Ge2Si in P3m1, neutral silicon on the germanium site (site 8 of 8), supercell size: 36 atoms
functional: DFT (PBE)
mean outward displacement of first-shell atoms from the defect site: -0.044 Å
maximum host-atom displacement Δr_max: 0.046 Å

AuCuAl4 in Cccm, neutral aluminum on the copper site, supercell size: 36 atoms
functional: DFT (PBEsol)
mean outward displacement of first-shell atoms from the defect site: 0.079 Å
maximum host-atom displacement Δr_max: 0.124 Å

Na2ZnS2 in Ibam, neutral zinc on the sodium site, supercell size: 30 atoms
functional: DFT (PBE)
mean outward displacement of first-shell atoms from the defect site: -0.041 Å
maximum host-atom displacement Δr_max: 0.129 Å

Ga2AlP2Sb in P3m1, neutral antimony-site vacancy, supercell size: 24 atoms
functional: DFT (PBEsol)
mean outward displacement of first-shell atoms from the defect site: -0.402 Å
maximum host-atom displacement Δr_max: 0.680 Å

Li5CuCl6 in P3m1, neutral chlorine-site vacancy (site 4 of 6), supercell size: 36 atoms
functional: DFT (PBE)
mean outward displacement of first-shell atoms from the defect site: -0.248 Å
maximum host-atom displacement Δr_max: 0.628 Å

rock salt CdO, neutral oxygen-site vacancy, supercell size: 32 atoms
functional: DFT (PBEsol)
mean outward displacement of first-shell atoms from the defect site: -0.020 Å
maximum host-atom displacement Δr_max: 0.020 Å

Ti4Si3Ge in P2/m, neutral Ti vacancy (site 2 of 5), 32-atom cell
functional: DFT (PBE)
mean outward displacement of first-shell atoms from the defect site: -0.044 Å
maximum host-atom displacement Δr_max: 0.153 Å

Mg3Cu3As4 in P-43m, neutral magnesium on the copper site, supercell size: 40 atoms
functional: DFT (PBE)
mean outward displacement of first-shell atoms from the defect site: 0.170 Å
maximum host-atom displacement Δr_max: 0.720 Å

Ba2Li2CS in P-6m2, neutral carbon-site vacancy, supercell size: 24 atoms
functional: r2SCAN meta-GGA
mean outward displacement of first-shell atoms from the defect site: 0.586 Å
maximum host-atom displacement Δr_max: 0.586 Å

Sb2SSeTe in R3m, neutral selenium on the antimony site (6-fold site), supercell size: 35 atoms
functional: PBE+D3(BJ)
mean outward displacement of first-shell atoms from the defect site: -0.077 Å
maximum host-atom displacement Δr_max: 0.129 Å

Sn3S2Se4 in P3m1, neutral Sn vacancy (site 3 of 3), 36-atom cell
functional: PBE+D3(BJ)
mean outward displacement of first-shell atoms from the defect site: -0.263 Å
maximum host-atom displacement Δr_max: 1.561 Å

In2GaAl5N8 in P3m1, neutral aluminum-site vacancy (site 5 of 5), supercell size: 48 atoms
functional: DFT (PBE)
mean outward displacement of first-shell atoms from the defect site: 0.332 Å
maximum host-atom displacement Δr_max: 0.358 Å

TaW2N3 in R32, neutral N vacancy, 24-atom cell
functional: r2SCAN meta-GGA
mean outward displacement of first-shell atoms from the defect site: -0.023 Å
maximum host-atom displacement Δr_max: 0.071 Å

WMoSe4 in P-6m2, neutral Se-on-Mo antisite, 24-atom cell
functional: PBE+D3(BJ)
mean outward displacement of first-shell atoms from the defect site: 0.095 Å
maximum host-atom displacement Δr_max: 0.164 Å

Mg2Ga3AlO8 in Imm2, neutral Ga vacancy (4-fold site), 28-atom cell
functional: DFT-LDA
mean outward displacement of first-shell atoms from the defect site: 0.155 Å
maximum host-atom displacement Δr_max: 0.159 Å

TiW2 in Cmmm, neutral Ti vacancy, 36-atom cell
functional: DFT (PBE)
remark: doubtful: the result may have an error that comes from the set-up or the analysis
mean outward displacement of first-shell atoms from the defect site: -0.033 Å